According to r²SCAN, Fe8Nb3Sc (R3m, #160) has an electronic DOS at the Fermi energy of 0.79 per eV per atom.
According to r²SCAN, Fe6ZrGe6 (Immm, #71) has an electronic DOS at the Fermi energy of 0.36 per eV per atom.